Calculated properties

Calculations on an O atom (bonded to 1 In, 1 Ga and 1 Zn; 3.55 Å from the defect) at an O vacancy (charge 0; the missing O was bonded to 1 In, 1 Ga and 2 Zn; nearest metals In at 1.5 Å, Ga at 1.8 Å, Zn at 2.2 Å, Zn at 2.7 Å and Ga at 3.5 Å) in a-InGaZnO₄ model prepared by cooling at 3 K/ps with LAK on r2SCAN geometries (remark: such values missed their lab check; a learned potential made the glass; includes a lasting rearrangement of the glass) yield a quadrupole coupling C_Q of ¹⁷O of 3.88 MHz.

With HSE06 on r2SCAN geometries, we obtain for an O atom (bonded to 1 In and 2 Ga; 3.18 Å from the defect) at an O vacancy (charge 0; the missing O was bonded to 3 Ga; nearest metals Ga at 1.6 Å, Ga at 1.7 Å, Ga at 2.4 Å, Ga at 2.8 Å and Ga at 3.2 Å) in amorphous indium gallium zinc oxide with an atomic ratio of In:Ga:Zn = 1:4:1 (remark: such values missed their lab check; a learned potential made the glass) a quadrupole coupling C_Q of ¹⁷O of 5.63 MHz.

Calculations on an O atom (bonded to 3 In and 1 Ga; 3.21 Å from the defect) at interstitial H (charge +1; as a hydroxyl; nearest metals Zn at 2.3 Å, In at 2.6 Å, In at 2.7 Å, In at 2.9 Å and In at 2.9 Å) in amorphous indium gallium zinc oxide with an atomic ratio of In:Ga:Zn = 2:1:1 with HSE06 on r2SCAN geometries (remark: such values missed their lab check; a learned potential made the glass) yield a quadrupole coupling C_Q of ¹⁷O of -3.56 MHz.

Calculations on an O atom (bonded to 1 In, 1 Ga and 1 Zn at 1.81 to 2.25 Å) in amorphous indium gallium zinc oxide with an atomic ratio of In:Ga:Zn = 1:2:1 (defect-free, melt-quenched sample 3) with HSE06 on r2SCAN geometries (remark: such values missed their lab check; a learned potential made the glass; the sign means little, as η is near 1) yield a quadrupole coupling C_Q of ¹⁷O of -4.41 MHz.

With r²SCAN, we obtain for an O atom (bonded to 3 Ga; 3.96 Å from the defect) at interstitial H (charge +1; as a hydroxyl; nearest metals Ga at 2.4 Å, Ga at 2.5 Å, Ga at 3.0 Å, Ga at 3.3 Å and Ga at 3.4 Å) in Ga₂O₃ with an amorphous structure (remark: such values missed their lab check; a learned potential made the glass) a quadrupole coupling C_Q of ¹⁷O of 5.51 MHz and a field-gradient asymmetry η of 0.53.

Calculations on an O atom (bonded to 1 In and 2 Zn at 1.92 to 2.12 Å) in amorphous indium zinc oxide with an atomic In:Zn ratio of 1:5 (defect-free, melt-quenched sample 1) with HSE06 on r2SCAN geometries (remark: such values missed their lab check; a learned potential made the glass) yield a quadrupole coupling C_Q of ¹⁷O of 3.64 MHz.

With r²SCAN, we obtain for an O atom (bonded to 2 In, 1 Ga and 1 Zn; 3.90 Å from the defect) at an O vacancy (charge +2; the missing O was bonded to 3 In and 1 Zn; nearest metals In at 2.3 Å, In at 2.3 Å, Zn at 2.6 Å, In at 2.6 Å and In at 3.7 Å) in amorphous indium gallium zinc oxide with an atomic ratio of In:Ga:Zn = 5:1:3 (remark: such values missed their lab check; a learned potential made the glass) a quadrupole coupling C_Q of ¹⁷O of -2.81 MHz and a field-gradient asymmetry η of 0.33.

With HSE06 on r2SCAN geometries, we obtain for an O atom (bonded to 1 In, 1 Ga and 1 Zn; 1.65 Å from the defect) at interstitial H (charge +1; as a hydroxyl; nearest metals Ga at 2.4 Å, In at 2.7 Å, In at 2.7 Å, Ga at 3.0 Å and Zn at 3.3 Å) in amorphous indium gallium zinc oxide with an atomic ratio of In:Ga:Zn = 1:3:2 (remark: such values missed their lab check; a learned potential made the glass) a quadrupole coupling C_Q of ¹⁷O of -3.27 MHz.

Calculations on an O atom (bonded to 3 In and 1 Zn; 3.10 Å from the defect) at an O vacancy (charge +2; the missing O was bonded to 2 In, 1 Ga and 1 Zn; nearest metals In at 2.0 Å, Zn at 2.3 Å, Ga at 2.3 Å, In at 2.7 Å and In at 3.4 Å) in amorphous indium gallium zinc oxide with an atomic ratio of In:Ga:Zn = 4:2:3 with LAK on r2SCAN geometries (remark: such values missed their lab check; a learned potential made the glass; the structure isn't a minimum in HSE06) yield a quadrupole coupling C_Q of ¹⁷O of -1.96 MHz.

Calculations on an O atom (bonded to 2 In and 2 Ga; to 2 In and 1 Ga without the defect; 2.93 Å from the defect) at an O vacancy holding one H (charge -1; as H on metal; the missing O was bonded to 2 In and 2 Ga; nearest metals Ga at 1.9 Å, Ga at 2.4 Å, In at 2.5 Å, In at 2.6 Å and In at 2.7 Å) in amorphous In-Ga oxide (In:Ga = 1:2) with r²SCAN (remark: such values missed their lab check; a learned potential made the glass; metals trap two of the electrons, and in HSE06 such forms are almost never as stable as charge +1) yield a quadrupole coupling C_Q of ¹⁷O of 3.13 MHz and a field-gradient asymmetry η of 0.30.

With LAK on r2SCAN geometries, we obtain for an O atom (bonded to 1 Ga and 3 Zn; 3.92 Å from the defect) at interstitial H (charge -1; as H on metal; nearest metals Zn at 1.7 Å, Zn at 1.7 Å, Zn at 2.8 Å, Ga at 2.8 Å and Zn at 3.1 Å) in amorphous gallium zinc oxide with an atomic Ga:Zn ratio of 1:2 (remark: such values missed their lab check; a learned potential made the glass; usually not the lowest form at this charge; the sign means little, as η is near 1) a quadrupole coupling C_Q of ¹⁷O of -2.22 MHz.

Calculations on an O atom (bonded to 4 In at 2.08 to 2.35 Å) in amorphous indium gallium oxide with an atomic In:Ga ratio of 3:1 (defect-free, melt-quenched sample 3) with LAK on r2SCAN geometries (remark: such values missed their lab check; a learned potential made the glass) yield a quadrupole coupling C_Q of ¹⁷O of 3.86 MHz.